According to r2SCAN-D4//ωB97X-D3(BJ), the reactant complex of the gas-phase abstraction Pt(MeCp)(CH3)3 + Br → Pt(cyclo[C(CH2)CHCHCHCH])(CH3)3 + HBr (spin-1/2 state) (remark: not checked against measurements) has an enthalpy change from the free reactants at 298 K of -101.4 kJ/mol.
At the LAK + Landauer transport level, Co substituted for Ti at the (101) twin boundary in TiSi2 (C54 structure) (1.24 nm⁻² solute, setting a < b < c) (remark: the same calculation in r2SCAN missed its lab check on pure metals' clean boundaries; may not be converged) shows a ΔγGB (specific resistance change from the clean GB) of 0.64 fΩ m², a specific resistance (resistance × area) of 1.60 fΩ m², a 1 − T̄ (T̄ = mean electron transmission probability) of 50.9 % and a G/A (Landauer) of 0.3174 ×10¹⁵ S/m².
According to harmonic transition-state theory on RPBE//rev-vdW-DF2, the reaction HI* → H* + I* on Ru(0001) precovered with 0.6 cymene per nm² (1.59 nm² cell, cymene: p-cymene) (remark: an adsorbed state may be short-lived; the path may rise further; only an estimate, as no saddle converged) has a log₁₀ of the forward rate constant kf (s⁻¹) at 200 °C of 11.6, a log₁₀ of the forward rate constant kf (s⁻¹) at 300 °C of 11.9 and a log₁₀ of the forward rate constant kf (s⁻¹) at 400 °C of 12.1.
At the r2SCAN + harmonic transition-state theory level, three-coordinated Si bonded to one Ge, one O and one Si near the interface of HfO2/SiO2 on Si0.5Ge0.5(001) biaxially strained to Si (0.7 Å into the Si0.5Ge0.5 from interface 1, the upper (001) face of Si0.5Ge0.5 against SiO2, total charge 0, reaction: Si-H → bare Si + H in a nearby bond) (remark: one path at one site in one model; only H's modes are counted; no tunnelling; the same calculation in HSE06 missed its lab check) shows a KIE (kH/kD) of the forward reaction at 125 °C of 2.1, a KIE (kH/kD) of the forward reaction at 400 °C of 1.7, a reverse H/D kinetic isotope effect at 125 °C of 1.7 and a reverse H/D kinetic isotope effect at 400 °C of 1.5.
At the RPBE//rev-vdW-DF2 level, the elementary step Si3H8(ads) + I(ads) → SiH3SiH2SiH2(ads) + HI(ads) on tetragonal MoSi2(110) (Mo/Si termination) (remark: not checked against measurements; an adsorbate has partly split; a bond is so stretched that an adsorbate may be little more than its pieces) shows a reaction energy E_rxn, non-interacting separate adsorbates of 1.07 eV.
According to binary-encounter-Bethe (BEB) theory on G0W0 levels//ωB97X-D3(BJ), gaseous Hf(SH)2 (name: bis(sulfanyl)hafnium) (remark: not checked against measurements) has a maximum total electron-impact ionization cross section of 14.4 Å² and an electron energy E_max at peak ionization cross section of 56 eV.
According to rev-vdW-DF2, a bilayer of boron phosphide on WSSe (S-W-Se from the bottom) midway between AbA Ba and AbA Cb stacking (stacking written from the bottom layer up, anion sites capitalized, lattice mismatch fully accommodated by strain) (remark: not checked against measurements) has a Δφ (electrostatic potential in vacuum, above minus below) of 827.0 mV.
According to r2SCAN on HSE06 geometries, Al on Si's site next to Sn on Si's site in α-quartz SiO2 (P3221) (charge +1, spin 1, about C1 symmetry, nucleus: Al with 4 O at 1.67 to 1.81 Å, part of the defect, 1.81 Å from the atom with the most spin) (remark: HSE06, which gave the structure, may spread the hole too far) has a quadrupole coupling constant CQ(²⁷Al) of -13.8 MHz and a Voronoi spin population of the atom of -0.021 electrons.
At the CCSD(T) with a fixed core hole on r2SCAN+rVV10 geometries level, a Cl atom (bonded to Al) of gaseous aluminium monochloride (AlCl) (isolated molecule) (remark: its lab check passed, but lacked some of these elements) shows an EB(Cl 2p3/2) − EB(Cl 2p3/2, Cl bonded to H in HCl gas) of -1.95 eV.
According to PBE0-D3(BJ) on r2SCAN+rVV10 geometries, the reaction Si-O + HCl → Si-Cl + H-O of one molecule with one Si-O bond in Si4O5N2 in non-crystalline form (scissile bond of 1.63 Å chosen to give a low-energy transition structure, attacked Si center bearing 3 O and 1 N, departing O 2-fold coordinated by Si with a bond angle of 131°) (remark: a learned potential made the glass) has a calculated electronic gap of the cell at k = 0 before the gas molecule enters of 5.80 eV and a calculated reactant-state energy gap of the cell at the Gamma point (molecule alongside) of 5.81 eV.
At the transition-state theory on r2SCAN+rVV10 level, a single Al adatom on Cu(110) under 3% of biaxial tension (remark: not checked against measurements; the adatom is metastable, as it's lower once it enters or rearranges the surface) shows a site-to-site jump frequency per path along the easiest direction at 25 °C of 5.8e+09 s⁻¹, a site-to-site jump frequency per path along the easiest direction at 100 °C of 2.1e+10 s⁻¹ and a site-to-site jump frequency per path along the easiest direction at 250 °C of 8.8e+10 s⁻¹.
According to rev-vdW-DF2, the surface reaction HCOOH* → HCOO* + H* on the (211) face of rhodium at an initial methylcyclopentadienyl (MeCp) coverage of 1.7 nm⁻² (slab cell with a surface area of 1.78 nm²) (remark: not checked against measurements; the layer has a lower arrangement that the search missed) has a reaction energy E_rxn, non-interacting separate adsorbates of -0.99 eV.
According to rev-vdW-DF2, CH2 adsorbed on CH2CHCHCH2-precovered Mo(110) with 1.8 CH2CHCHCH2 per nm² (slab cell with a surface area of 1.12 nm²) (remark: this method missed its lab check on clean surfaces; the layer has a lower arrangement that the search missed) has an energy of formation from CH4(g) and H2(g) of 0.25 eV and a ΔE_ads relative to the clean surface (positive = weaker adsorption) of 0.00 eV.
At the G0W0@ωB97X-D3(BJ)//ωB97X-D3(BJ) level, gaseous GaCl2(PH3) (name: dichloro(phosphine)gallium) (remark: not checked against measurements) shows a binding energy of occupied level 1, counted from the highest, with levels of like energy grouped of 8.1 eV, a binding energy of occupied level 2, counted from the highest, with levels of like energy grouped of 10.9 eV, a binding energy of occupied level 3, counted from the highest, with levels of like energy grouped of 11.2 eV, a binding energy of occupied level 4, counted from the highest, with levels of like energy grouped of 11.4 eV, a binding energy of occupied level 5, counted from the highest, with levels of like energy grouped of 11.7 eV and a binding energy of occupied level 6, counted from the highest, with levels of like energy grouped of 12.0 eV.
According to DFT (r2SCAN), an O atom (bonded to 2 In and 1 Ga; 2.66 Å from the defect) at interstitial H (charge -1; as a hydroxyl; nearest metals Ga at 2.4 Å, Ga at 2.4 Å, Ga at 2.5 Å, In at 2.6 Å and Ga at 3.1 Å) in amorphous In-Ga-O with In:Ga = 1:2 (remark: such values missed their lab check; a learned potential made the glass; metals trap two of the electrons, and in HSE06 such forms are almost never as stable as charge +1; includes a lasting rearrangement of the glass) has a ¹⁷O C_Q of 4.71 MHz and an asymmetry parameter of the nuclear quadrupole interaction of 0.45.
At the DFT (r2SCAN) level, a Zn atom (bonded to 4 O; 3.96 Å from the defect) at an O vacancy holding one H (charge -1; as H on metal; the missing O was bonded to 2 In and 2 Zn; nearest metals Zn at 1.9 Å, In at 1.9 Å, Zn at 2.4 Å, In at 2.6 Å and Zn at 3.0 Å) in amorphous In-Zn-O with In:Zn = 1:2 (remark: not checked against measurements; a learned potential made the glass; it may ionize in a larger cell; metals trap two of the electrons, and in HSE06 such forms are almost never as stable as charge +1; without the cell's charged background, about 0.2 eV higher per unit of positive charge; with the core hole its sign may differ) shows an initial-state Zn 1s core-level binding energy shift relative to the Zn average in the defect-free film of -0.05 eV and a defect-induced initial-state shift in the Zn 1s binding energy of the same atom of -0.02 eV.